F2O6S2Sn in P2_1/c, no. 14 was studied in r2SCAN+rVV10, where its min ω_opt(Γ) equals 26 1/cm, its maximum phonon frequency ω_max at Γ (with NAC) equals 1357 1/cm and its lowest principal static relative permittivity equals 6.44. CaIn2P2 in P63/mmc was studied in r2SCAN+rVV10, where its min ω_opt(Γ) equals 39 1/cm and its maximum phonon frequency ω_max at Γ (with NAC) equals 334 1/cm. Within r2SCAN+rVV10, AgIrO2 in R-3m, no. 166 is found to have a min ω_opt(Γ) of 81 1/cm and a maximum phonon frequency ω_max at Γ (with NAC) of 638 1/cm. Within r2SCAN+D4, 3R beta-CuSCN in R3m is found to have a min ω_opt(Γ) of 120 1/cm and a maximum phonon frequency ω_max at Γ (with NAC) of 2212 1/cm. Within r2SCAN+rVV10, AgScS2 in P-3m1 is found to have a min ω_opt(Γ) of 48 1/cm and a maximum phonon frequency ω_max at Γ (with NAC) of 381 1/cm. BiFO3Te in P2_1, no. 4 was studied in r2SCAN+D4, where its min ω_opt(Γ) equals 60 1/cm, its maximum phonon frequency ω_max at Γ (with NAC) equals 805 1/cm and its lowest principal static relative permittivity equals 17.32. CKNSe in R3m, no. 160 was studied in r2SCAN+rVV10, where its min ω_opt(Γ) equals 61 1/cm and its maximum phonon frequency ω_max at Γ (with NAC) equals 2135 1/cm. Within r2SCAN+rVV10, Pt2S3Tl in P6_3mc, no. 186 is found to have a min ω_opt(Γ) of 26 1/cm and a maximum phonon frequency ω_max at Γ (with NAC) of 357 1/cm.